Simulation summary

ωB97M-V//ωB97X-D3(BJ) gives the gas-phase dissociation GeMe2Et⁺ → GeMeEt + CH3⁺ (remark: not checked against measurements) a 0 K dissociation energy of 5.60 eV.